{"formula": "2×1-reconstructed Si(100) with both atoms of each dimer terminated by one H apiece", "case": "reaction Ru(PhEt)(Et-chd) → Ru(PhEt)* + Et-chd (Ru(PhEt)(Et-chd) = (1-ethyl-1,4-cyclohexadiene)(ethylbenzene)ruthenium), 1.18 nm² of surface per supercell", "xc": "HSE06-D3(BJ)//r2SCAN+rVV10", "remark": "r2SCAN+rVV10 missed its lab check on barriers; a lower path may exist; from a constrained structure, not a true saddle", "activation barrier from the adsorbed state [eV]": 0.47, "apparent barrier (transition state vs. separated reactants) [eV]": -0.32}